Simulation summary

compound, case, functional, remark, result
amorphous HfO2 surface bearing 6.7 OH groups per nm², "reaction O-H* + HfCp2Cl2 → O-Hf(C5H5)2Cl* + HCl (HfCp2Cl2 = dichlorobis(cyclopentadienyl)hafnium) at a full inhibitor layer of (dimethylamino)trimethylsilane (bound by SiMe3(NMe2) + H* → SiC3H9* + C2H7N; 2.5 per nm²), less one molecule per cell,, 1.19 nm² surface unit cell, gas-phase pressure of 10 Pa", transition-state theory on rev-vdW-DF2//r2SCAN+rVV10, "not checked against measurements; from a constrained structure, not a true saddle; one patch of a glass that a learned potential made; with estimated vibrations", Arrhenius activation energy of the reaction from the adsorbed state (250 °C) 1.55 eV; log10 of the rate constant of the reaction from the adsorbed state in s⁻¹ (250 °C) -1.5; log10 of the reaction probability per collision (250 °C) -11.1
the gas-phase reaction GeMe3(NMe2) → GeMe2(NMe2) + Me, -, r2SCAN-D4//PBE0-D3(BJ), -, bond dissociation enthalpy at 298 K 291.0 kJ/mol